Simulation summary

Ir(111), with a quarter layer of O in fcc hollows (2×2), band of the skeletal bend at CH bonded to two C and Ir (the 3rd highest in wavenumber of 4 such; one mode per cell) at the reacting site after the step RuCp2 → Ru(C5H5)* + C5H5*, 1.0 nm² cell by PBEsol (remark: not checked against measurements; the product may have lower forms) → infrared band strength per cell for out-of-plane polarisation 0.0 km/mol
amorphous indium-zinc oxide (1:5 In:Zn), O atom (bonded to 1 In and 3 Zn; 3.15 Å from the defect) at an O vacancy with one H 2.7 Å away (charge -1; as H on metal; the missing O was bonded to 4 Zn; the metals nearest to the vacant site are Zn at 1.6 Å, Zn at 1.7 Å, Zn at 1.7 Å, Zn at 2.8 Å and Zn at 3.1 Å) by r2SCAN (remark: such values missed their lab check; a learned potential made the glass; metals trap two of the electrons, and in HSE06 such forms are almost never as stable as charge +1) → nuclear quadrupole coupling constant C_Q of ¹⁷O 1.26 MHz, electric field gradient asymmetry parameter 0.87
gaseous CrO2Et2, name: diethyldioxochromium by B2GP-PLYP-D3(BJ)//ωB97X-D3(BJ) (remark: not checked against measurements) → VEA 1.05 eV
bixbyite Y2O3, vacancy–hydrogen defect pair (Va_Y–H_i), charge -2, C1 symmetry, local vibrational mode: the 2nd highest of 3 found about its light atoms, a bend or wag of H across its bond to O by PBEsol at r²SCAN's lattice → harmonic wavenumber ν̃ 818 1/cm